DFT results

HISS run on m-hafnium oxide, iridium in an interstitial position, total magnetization (μB): 1 for q = 0, 0 for q = -1, metastable minimum for q = 0 (remark: one charge is never the lowest (negative U); the host also self-traps holes; such barriers missed their lab check, and real ones can be far lower) finished: Marcus barrier for hole capture in charge state -1 = 1.95 eV
ωB97M-V/SMD//B3LYP-D4 run on intermediate in the aqueous cleavage of the Ge-F bond of [GeF4-F]⁻ by acid hydrolysis with H3O⁺, 3 further explicit waters, etchant at 1 mol/L, associative path; at this point: adduct finished: bond order (Wiberg) of the Ge–F linkage to the departing fragment = 0.49, IAO net charge q(Ge) of the central atom = 1.89 e, IAO charge q(F) of the leaving atom = -0.58 e, Ge–O Wiberg index for the newly created bond = 0.40
r2SCAN-D4//PBE0-D3(BJ) run on gas-phase reaction SiH2(NEt2)2 + NH3 → SiH(NH2)(NEt2)2 + H2 finished: reaction enthalpy change, ΔH_rxn (298 K) = -59.8 kJ mol⁻¹
r2SCAN-D4//ωB97X-D3(BJ) run on gaseous ReO2F3, name: trifluorodioxorhenium (remark: not checked against measurements) finished: VIE = 13.15 eV, adiabatic ionisation potential (AIP) = 12.53 eV, vertical electron affinity EA_v = 2.21 eV, adiabatic electron affinity EA_ad = 2.78 eV, anion VDE = 3.30 eV
ωB97M-V/SMD//B3LYP-D4 run on F⁻ attack on a Zr(OH)₃-OZr(OH)₃ cluster representing ZrO₂ with Zr–O bond rupture in aqueous medium, with 3 extra explicit water molecules and 1 M etchant, route where the new group first attaches to the metal (remark: this method missed its lab check; the change with temperature is unreliable; the metal has fewer neighbors than in many solids, so may react far more easily than its film; the metal may hold too few waters; ωB97M-V's barriers on metals are below measured ones; forms with a further bridge, which can be much lower, were left out) finished: Gibbs free energy barrier at 80 °C (largest rise from the reactants or any preceding minimum, including off-path minima) = 55.2 kJ mol⁻¹, log10 of the Eyring rate constant per bond (s⁻¹) at 80 °C and 1 M etchant = 4.7
PBE0-D3(BJ)/SMD//B3LYP-D4 with no outer waters run on aqueous equilibrium [YF4(H2O)3]⁻ + F⁻ ⇌ [YF5(H2O)]²⁻ + 2 H2O (remark: the same calculation in ωB97M-V/SMD missed its lab check; the method's mean absolute error on like measurements is 8.8 log units) finished: log10 K_assoc at T = 25 °C = 13.1
LDA on r2SCAN geometries run on gallium antimonide (F-43m), (111) intrinsic stacking fault, n = 2×10²⁰ cm⁻³ (remark: not checked against measurements) finished: fault energy per unit area = 48.1 mJ/m²
ωB97M-V//r2SCAN+rVV10 with a CCSD(T) cluster correction run on amorphous SiO2 with 4.1 OH per nm², reaction OH* + EtSH → SEt* + H2O (surface group's replacement), 1.45 nm² cell (remark: not checked against measurements; one patch of a glass that a learned potential made) finished: adsorption energy of the reactant before it reacts (negative values mean binding) = -0.74 eV, E_rxn (separated products vs. separated reactants) = 0.71 eV, energy of the adsorbed products relative to the separated reactants, before desorption = 0.32 eV, desorption energy of the volatile product = 0.40 eV